Simulation summary

HISS predicts that a C dangling bond (backed by three C, a C on a Si site of the top layer) with added S near the interface of SiO2 on the polar faces of 4H-SiC (model 4) (at a depth of 1.1 Å in 4H-SiC, measured from interface 1 between its Si face (0001) and SiO2) (remark: one site in one model; the site was built around H, so may be tight; a lower structure may be missing; a nearby site is lower; a lower state of another sort isn't counted; its depth differs with its charge; not checked against measurements) has a binding energy of S relative to a free S atom (positive if bound), charge state +1 before and after binding of 0.57 eV and a S binding energy E_B w.r.t. the free atom in the p-type limit (E_F at the VBM of 4H-SiC, positive means bound) of 0.57 eV.
HSE gives the S-decorated V_N near the interface between Al2O3 and GaN(0001) (d = 1.5 Å into GaN, interface 1: Ga-polar GaN(0001)/Al2O3) (remark: one site in one model; the defect moves or rebonds away from this site; includes a wider rearrangement of the stack; a lower state of another sort isn't counted; not checked against measurements) an E_b vs. free S atom (E_F = E_V of GaN, positive when bound) of 1.19 eV.
r²SCAN gives V_O–S complex near the a-SiO2/a-InGaZnO4 interface (a-InGaZnO4 side of interface 1, d = 1.3 Å) (remark: one site in one model; a lower structure may be missing; the passivant doesn't stay bonded at the defect; includes a wider rearrangement of the stack; an unsure charge correction; its depth differs with its charge; not checked against measurements) a binding energy with respect to atomic S (positive = exothermic binding) at E_F = E_V of amorphous InGaZnO4 of 7.18 eV and a detachment energy of sulfur as a free atom when the Fermi level lies at midgap of amorphous InGaZnO4 of 4.16 eV.
HISS predicts that a V_O–S pair near the monoclinic HfO2(001)/amorphous SiO2 heterointerface (within monoclinic HfO2, 0.2 Å away from interface no. 1) (remark: one site in one model; not checked against measurements) has a binding energy of S relative to a free S atom (positive if bound), charge state 0 before and after binding of 5.06 eV and a binding energy (positive if bound) relative to a free S atom (Fermi level at the CBM of monoclinic HfO2) of 4.34 eV.
HSE predicts that a near-interface Si dangling bond (three N neighbours) with an extra S, Si3N4 on polar-face GaN (amorphous Si3N4 on GaN(000-1) (N face), interface no. 2, 1.0 Å from the interface into the Si3N4) (remark: one site in one model; the site was built around H, so may be tight; a lower structure may be missing; not checked against measurements) has a binding energy of S relative to a free S atom (positive if bound), charge state 0 before and after binding of 3.07 eV.
HISS predicts that an As dangling bond backed by one each of As, Ga and In, with an S atom added, near the interface of Al2O3 on As-terminated In0.5Ga0.5As(001) (top interface Al2O3/In0.5Ga0.5As(001) with As termination, no. 1, 0.9 Å on the In0.5Ga0.5As side) (remark: one site in one model; the site was built around H, so may be tight; a lower structure may be missing; the passivant also bonds to other atoms; not checked against measurements) has a binding energy of S relative to a free S atom (positive if bound), charge state -1 before and after binding of 3.79 eV, a binding energy relative to an isolated S atom with the Fermi level at midgap of In0.5Ga0.5As (positive = bound) of 3.79 eV and an energy gain on capture of a neutral S atom from vacuum (Fermi level at the In0.5Ga0.5As conduction-band minimum, positive if exothermic) of 3.79 eV.